DFT results

Calculations on interstitial H near the interface of SiO2 on the polar faces of Al0.25Ga0.75N (1.5 Å into the amorphous SiO2 from interface 1, the metal face, (0001), of Al0.25Ga0.75N against SiO2, bonded to 1 O at charge +1, bonded to 1 Ga at charge -1) with TASK (remark: one site in one model; a metastable level in HSE06; the H stays a proton, with its electrons on the stack's own atoms; the same calculation in HSE06 missed its lab check) yield an energy of the +1/0 transition level relative to the valence-band edge of Al0.25Ga0.75N of 3.24 eV and an energy of the 0/-1 transition level relative to the valence-band edge of Al0.25Ga0.75N of 0.98 eV. With HSE, we obtain for near-interface Al vacancy in Al2O3/Al0.25Ga0.75N(0001) (4.1 Å into the Al0.25Ga0.75N from interface 2, the N face, (000-1), of Al0.25Ga0.75N against Al2O3, at a site bonded to 4 N) (remark: one site in one model; a metastable level; a broken-symmetry spin state; this method missed its lab check) an energy of the +1/0 transition level relative to the valence-band edge of Al0.25Ga0.75N of 0.88 eV, a depth of the (+1/0) level below the Al0.25Ga0.75N conduction band minimum of 2.83 eV, a (+1/0) charge transition level above the VBM of amorphous Al2O3 of 1.92 eV and a thermodynamic transition level (+1/0), energy below the conduction band minimum of amorphous Al2O3 of 3.51 eV. With HISS, we obtain for an N vacancy near the interface of Si3N4 on the polar faces of Al0.25Ga0.75N (1.2 Å into the amorphous Si3N4 from interface 1, the metal face, (0001), of Al0.25Ga0.75N against Si3N4) (remark: one site in one model; a metastable level in HSE06; the same calculation in HSE06 missed its lab check) an energy of the +3/+2 transition level relative to the valence-band edge of Al0.25Ga0.75N of 1.80 eV and an energy of the +2/+1 transition level relative to the valence-band edge of Al0.25Ga0.75N of 1.09 eV.